First-principles data

At the CCSD(T)//ωB97X-D3(BJ) level, the gas-phase dissociative ionization e⁻ + Mo(EtCp)H2 → MoH2⁺ (rearranged) + EtCp + 2 e⁻ (remark: not checked against measurements) shows a 0 K thermochemical threshold energy of 10.63 eV.
According to HSE06 on r2SCAN+rVV10 geometries, an α-In2Se3-type monolayer of AlInSSe2 (Se-Al-S-In-Se from the bottom) (the polar form is the one with its fourfold metal below, in the reversed form with its fourfold metal above, on the polar form's lattice) (remark: not checked against measurements) has a vacuum-aligned VBM at K (upper-side vacuum) of -5.694 eV and an energy of the conduction band bottom at the zone centre with the top-side vacuum level set to zero of -3.382 eV.